formula; case; theory; remark; result
a-In–Ga–Zn–O with cation ratio In:Ga:Zn = 1:4:1; O atom (bonded to 1 In and 3 Ga at 1.87 to 2.34 Å), defect-free, quenched sample 1; LAK on r²SCAN geometries; "such values missed their lab check; a learned potential made the glass"; quadrupole coupling C_Q of ¹⁷O 3.43 MHz
am-InGaZnO4; Zn atom (bonded to 4 O at 1.87 to 2.15 Å), defect-free, quenched sample 1; r²SCAN with semicore states; "such values missed their lab check; a learned potential made the glass"; quadrupole coupling C_Q of ⁶⁷Zn 33.3 MHz
Mo(110) surface with a 1/2 ML (2×1) oxygen overlayer in threefold sites; "F atom (bonded to Mo; F-Mo 1.84 Å; one of 2 alike) of intact adsorbed MoF6, coverage 0.89 per nm²"; RPBE ΔSCF on r²SCAN+rVV10 geometries; "not checked against measurements; partly dissociated, with a bond stretched by over 18%; at best metastable, as a reacted form is lower; a bond of the surface opens"; core-level F 1s binding-energy shift (relative to F bonded to Mo in gaseous MoF6, after adding the adsorbate-free surface's work function) -4.20 eV
(0001) surface of AlN with three fluorine atoms for every four outermost aluminum atoms; "surface Al atom (bonded to 3 N, and to Cl of the adsorbate; 1.8 Å below the adsorbate-free surface's top heavy atom) beside reacted SiCl4 (split into Cl3Si (on F) and Cl (on Al)), coverage 1.00 per nm²"; r²SCAN ΔSCF on r²SCAN+rVV10 geometries; "its lab check passed, but had no case like this; the slab has an unscreened polarization field; the slab's own field lowers the top's lines by roughly 0.55 eV against the substrate's; its calibration, in a metal, may not carry over; other products may be lower"; core-level Al 2p3/2 binding energy (from the vacuum level of the adsorbate-free surface, calibrated to one measured line) 80.63 eV